Simulation summary

DFT-r2SCAN predicts that a crystalline NbZrN<sub>2</sub>/a-Al<sub>2</sub>O<sub>3</sub> stack (remark: a learned potential made the glass; this method failed its lab check) has a Φ<sub>m</sub>,eff of 3.213 eV.
DFT-r2SCAN predicts that Ni3Bi on amorphous ZrO2 (remark: a learned potential made the glass; this method failed a lab check: effective work function on HfO₂) has a Φ<sub>m</sub>,eff of 4.216 eV.
DFT-r2SCAN gives a Hf<sub>3</sub>Fe/a-ZrO<sub>2</sub> stack (remark: a learned potential made the glass; this method failed a lab check: effective work function on HfO₂) a Φ<sub>m</sub>,eff of 3.673 eV.
DFT-r2SCAN predicts that a crystalline Zr<sub>3</sub>Hf/a-ZrO<sub>2</sub> stack, interfacial oxygen 7 nm⁻² (remark: a learned potential made the glass; this method failed its lab check) has a Φ<sub>m</sub>,eff of 3.487 eV.